| compound | symmetry | case | method | remark | result |
|---|---|---|---|---|---|
| B1 MgO | - | hafnium atom occupying a magnesium lattice site (HfMg), spin-polarized, total moment 1 μB at charge state +1 and 2 μB at charge state 0 | HISS | - | configuration coordinate displacement ΔQ for the +1/0 transition 1.12 amu^½ Å; max. atomic displacement, +1/0 0.11 Å |
| Si-I | - | interstitial iron atom neighboring carbon on a lattice site (Fe_i–C_Si), spin state with total moment 3 μB for defect charge +1 and 2 μB for defect charge 0, metastable form of the defect at charge +1 | r2SCAN | the pair isn't bound at some charges | configuration coordinate displacement ΔQ for the +1/0 transition 1.23 amu^½ Å; max. atomic displacement, +1/0 0.09 Å |
| alpha-Al2O3 | - | oxygen monovacancy neighboring a carbon atom occupying an oxygen lattice site (VO–CO), spin state with total moment 1 μB for defect charge -1 and 0 μB for defect charge -2, metastable form of the defect at charge -1 | DD-r2SCAN | - | configuration coordinate displacement ΔQ for the -1/-2 transition 1.69 amu^½ Å; max. atomic displacement, -1/-2 0.18 Å |
| wurtzite GaN | - | sulfur atom occupying a nitrogen lattice site neighboring a manganese atom occupying a gallium lattice site (SN–MnGa), spin state with total moment 4 μB for defect charge +1 and 5 μB for defect charge 0, metastable form of the defect at charge +1 | r2SCAN | - | configuration coordinate displacement ΔQ for the +1/0 transition 1.51 amu^½ Å; max. atomic displacement, +1/0 0.16 Å |
| ordered Hf0.5Zr0.5O2 | Pc, monoclinic | tantalum atom occupying a hafnium lattice site (TaHf), spin-polarized, total moment 0 μB at charge state -3 and 1 μB at charge state -4 | DD-r2SCAN | - | configuration coordinate displacement ΔQ for the -3/-4 transition 7.48 amu^½ Å; max. atomic displacement, -3/-4 0.41 Å |
| A-type La2O3 | - | nickel atom occupying a lanthanum lattice site (NiLa), spin-polarized, total moment 6 μB at charge state +3 and 5 μB at charge state +2 | HISS | the same atoms are lower as another defect; the spin is unsure | configuration coordinate displacement ΔQ for the +3/+2 transition 3.61 amu^½ Å; max. atomic displacement, +3/+2 0.17 Å |
| monoclinic HfO2 | P21/c, monoclinic | aluminum atom occupying a hafnium lattice site neighboring an aluminum atom occupying a hafnium lattice site (AlHf–AlHf), spin state with total moment 1 μB for defect charge -1 and 0 μB for defect charge -2, metastable form of the defect at charge -2 | r2SCAN | one charge is never the lowest (negative U) | configuration coordinate displacement ΔQ for the -1/-2 transition 3.62 amu^½ Å; max. atomic displacement, -1/-2 0.47 Å |
| quartz (O2Si) | P3221, trigonal | interstitial hydrogen atom neighboring a zirconium atom occupying a silicon lattice site (H_i–Zr_Si), spin-polarized, total moment 0 μB at charge state +1 and 1 μB at charge state 0 | r2SCAN | one charge is never the lowest (negative U) | configuration coordinate displacement ΔQ for the +1/0 transition 3.92 amu^½ Å; max. atomic displacement, +1/0 0.30 Å |
| InGaZnO4 | P2/m | interstitial O next to interstitial O, with its cations ordered, net spin 0 μB at charge +2 and 1 μB at charge +1, in a metastable form at charge +2 | HISS | one charge is never the lowest (negative U); the pair isn't bound at some charges | configuration coordinate displacement ΔQ for the +2/+1 transition 7.78 amu^½ Å; max. atomic displacement, +2/+1 0.96 Å |
| h-BN | P63/mmc | Al on B's site, net spin 1 μB at charge -1 and 0 μB at charge -2 | DD-r2SCAN | one charge is never the lowest (negative U) | configuration coordinate displacement ΔQ for the -1/-2 transition 2.03 amu^½ Å; max. atomic displacement, -1/-2 0.20 Å |
| w-AlN | - | arsenic atom occupying an aluminum lattice site (AsAl), spin-polarized, total moment 0 μB at charge state +2 and 1 μB at charge state +1 | DD-r2SCAN | one charge is never the lowest (negative U) | configuration coordinate displacement ΔQ for the +2/+1 transition 1.80 amu^½ Å; max. atomic displacement, +2/+1 0.37 Å |
| 4H-CSi | - | silicon monovacancy neighboring a vanadium atom occupying a silicon lattice site, Si h site and Si k site, spin polarization 0 μB at q=+1, 1 μB at q=0, metastable atomic arrangement at q=+1 | r2SCAN | the same atoms are lower as another defect; the spin is unsure; may be a broken-symmetry spin state; one charge would lose its carrier to a band | configuration coordinate displacement ΔQ for the +1/0 transition 0.58 amu^½ Å; max. atomic displacement, +1/0 0.05 Å |
| N vacancy close to the GaN(1-100)/Si3N4 interface | - | 3-coordinated site (all Si) in amorphous Si3N4, 5.2 Å away from interface 2 | HSE06 | one site in one model; its rebonding leaves an atom further out short of a bond; this method missed its lab check; includes rebonding | configuration coordinate displacement ΔQ for the +3/+1 transition 10.0 amu^½ Å |